First-principles data

interstitial O near the interface of amorphous Al2O3 on amorphous In3GaZn2O8, 2.6 Å into the amorphous In3GaZn2O8 from interface 2, bonded to 1 O + 1 Zn at charge +1, bonded to 1 Ga + 1 In + 1 Zn at charge -2 / TASK (remark: one site in one model; one charge is only metastable; the glass itself may hold the carrier; not converged with the cell's size; the same calculation in HSE06 missed its lab check) / Fermi level above the amorphous In3GaZn2O8 VBM at which charge states +1 and 0 have equal formation energy -0.21 eV